First-principles data

linear response in LDA predicts that Sc1 Zr1 (P-6m2, No. 187) has a largest Stoner factor of 0.79.
r2SCAN predicts that lanthanum orthoantimonate(021) surface (C2/c, No. 15) has a surface energy of 0.86 J/m².
r2SCAN predicts that N1 Nb1 Ta1 (P4/nmm, No. 129) has a formation energy of -0.82 eV per atom.
r2SCAN predicts that Pt7MoN16 (R-3) has a calculated band gap of 0.00 eV.
HSE06 predicts that Ag1 As7 In8 S32 (P1, No. 1) has a calculated band gap of 1.19 eV.
rev-vdW-DF2 gives CrSe2 (P-3m1) a volume of 19.9 Å³ per atom.
r2SCAN predicts that Mg2 O3 Zn1 (Immm, No. 71) has a shear modulus of 110 GPa and a Young's modulus of 274 GPa.
HSE06 gives lead(II) zirconate (Pbam, No. 55) a complexity factor of the electrons in HSE06 of 1.1, an electron mass in HSE06, in the lightest direction of 0.29 mₑ, an electron mass in HSE06, in the heaviest direction of 0.66 mₑ, a least vertical distance from the electrons' band to the next, near its edge, in HSE06 of 0.00 eV, an assured complexity factor of the electrons in HSE06 of 1 and an assured density-of-states mass of the electrons in HSE06 of 0.44 mₑ.
the study of doping limits (r2SCAN+rVV10, against HSE06's band edges) gives lithium scandium oxide (I41/amd, No. 141) a n-type doping limit below the conduction-band bottom of 0.198 eV and a p-type doping limit above the valence-band top of 1.29 eV.
r2SCAN+U predicts that O15 Sr1 V10 (Cmce, No. 64) has a bulk modulus of 172 GPa.
r2SCAN gives interstitial O in Zr5O2N (C2/c) a binding energy of one added O atom of 4.84 eV, a volume that one added O atom takes up of 0.7 Å³ and a change of the cell's net moment with one O atom added of 0.00 μB.
r2SCAN gives Hf2AlSi (Amm2) a density of 9.54 g/cm³, an energy above competing phases of 51 meV/atom, a cohesive energy of 5.96 eV/atom and a states at Fermi level of 0.46 per eV per atom.
PBEsol predicts that Co2 La2 Mg1 (Cmmm, No. 65) has a bulk modulus of 49 GPa.
RPBE gives Cd1 O4 Pd3(211) surface (Pm-3n, No. 223) an adsorption energy of O by RPBE of 1.86 eV, an adsorption energy of OH by RPBE of 0.02 eV and an adsorption energy of O less that of OH by RPBE of 1.84 eV.
RPBE gives the (110) surface of YPt2Zn9 (I41/amd) (remark: on (110), O next to Y, H to Pt) an energy of H2O's fragments side by side in RPBE of -1.05 eV.
r2SCAN predicts that Al2 Ir1 O6 (P42/mnm, No. 136) has a formation energy of -2.13 eV per atom.
r2SCAN predicts that LuGa32Al15O72 (P3) has a density of 5.86 g/cm³, an energy above competing phases of 34 meV/atom and a cohesive energy of 5.42 eV/atom.
r2SCAN+rVV10 gives the (010) surface of ZrTa2C2 (Immm) a work function of 3.92 eV.
r2SCAN predicts that Al4 W11(110) surface (P-1, No. 2) has a surface energy of 3.09 J/m².
r2SCANh gives Ag16 Ca7 Se16 Zn1 (Cm, No. 8) (nonmagnetic calculation) a calculated band gap of 1.36 eV.
DD-r2SCANH with spin-orbit coupling predicts that barium tetraborate (Pnma, No. 62) has an excess of the least direct gap over the band gap by DD-r2SCANH of 0.15 eV.
r2SCAN+rVV10 gives Cd4Te3Se (Pmm2) a binding energy of a hydrogen-like donor of 11.4 meV, an orbital radius of a hydrogen-like donor of 59.9 Å and a static permittivity that screens a point charge of 10.5.
the study of doping limits (r2SCAN+rVV10, against HSE06's band edges) predicts that K2 Se5 Th2 (Cmce, No. 64) has a n-type doping limit below the conduction-band bottom of -0.83 eV.
r2SCAN predicts that Cu1 S2 Zn1 (I-42d, No. 122) has a volume of 18.4 Å³ per atom.
HSE06 predicts that C3 Sc4 (I-43d, No. 220) has a complexity factor of the electrons in HSE06 of 4, an electron mass in HSE06, in the lightest direction of 0.38 mₑ, an electron mass in HSE06, in the heaviest direction of 0.38 mₑ, a least vertical distance from the electrons' band to the next, near its edge, in HSE06 of 0.00 eV, an assured complexity factor of the electrons in HSE06 of 4 and an assured density-of-states mass of the electrons in HSE06 of 0.96 mₑ.
the study of adsorption in HSE06+D4 (starting from r2SCAN's structures) predicts that L10 CuAu(101) surface (P4/mmm, No. 123) has an adsorption energy of H by HSE06+D4 of -0.08 eV, an adsorption energy of S by HSE06+D4 of -0.99 eV and an adsorption energy of H less that of S by HSE06+D4 of 0.91 eV.
r2SCAN gives Au1 Pt7(331) surface (Fm-3m, No. 225) a surface energy of 1.79 J/m².
r2SCAN predicts that Hf5 O36 Si1 Sr24 (P-3, No. 147) has a volume of 15.4 Å³ per atom.
r2SCAN predicts that Ga16 H1 Ho4 Ni4 (P1, No. 1) (nonmagnetic calculation) has a formation energy of -0.52 eV per atom.
r2SCAN gives Mn2FeSn3 (Cmmm) a shear modulus of 49 GPa and a Young's modulus of 121 GPa.
HSE06 gives Ba5 O1 S4 (I4, No. 79) a calculated band gap of 3.23 eV.
r2SCAN gives Rh48 Ti1 W23 (Pm, No. 6) a shear modulus of 148 GPa and a Young's modulus of 382 GPa.